First-principles data

When Ga4ScY [No. 216] is calculated with r2SCAN meta-GGA, the permittivity at 633 nm (ε1) is 6.0 and the permittivity at 633 nm (ε2) is 30. When GaZn4Ba5 [No. 123] is calculated with r2SCAN meta-GGA, the permittivity at 633 nm (ε1) is -5.4 and the permittivity at 633 nm (ε2) is 14. When CaLaPt10Sb2 [R-3] is calculated with r2SCAN meta-GGA, the permittivity at 633 nm (ε1) is 0.00 and the permittivity at 633 nm (ε2) is 26. When Ta3GeC [No. 63] is calculated with r2SCAN meta-GGA, the permittivity at 633 nm (ε1) is -1.9 and the permittivity at 633 nm (ε2) is 22. We ran r2SCAN meta-GGA on Al2Rh3Mn [No. 164] and found that its permittivity at 633 nm (ε1) is 3.9 and its permittivity at 633 nm (ε2) is 18. When Pd6Sc5Y [No. 65] is calculated with r2SCAN meta-GGA, the permittivity at 633 nm (ε1) is -5.5 and the permittivity at 633 nm (ε2) is 5.9. When Zr4TaRu5 [P4/mmm] is calculated with r2SCAN meta-GGA, the permittivity at 633 nm (ε1) is 7.4 and the permittivity at 633 nm (ε2) is 22. We ran r2SCAN meta-GGA on Y4AsPSe2 [P2/m] and found that its permittivity at 633 nm (ε1) is 2.4 and its permittivity at 633 nm (ε2) is 1.3. We ran r2SCAN meta-GGA on GaPd2Sr2 [No. 71] and found that its permittivity at 633 nm (ε1) is -6.1 and its permittivity at 633 nm (ε2) is 9.0. When La2NiAu [P21/m] is calculated with r2SCAN meta-GGA, the permittivity at 633 nm (ε1) is -4.0 and the permittivity at 633 nm (ε2) is 18. When AlNi4Si3 [No. 146] is calculated with r2SCAN meta-GGA, the permittivity at 633 nm (ε1) is 5.4 and the permittivity at 633 nm (ε2) is 26. We ran r2SCAN meta-GGA on Zn4AgCa2Ge3 [No. 115] and found that its permittivity at 633 nm (ε1) is 5.6 and its permittivity at 633 nm (ε2) is 17.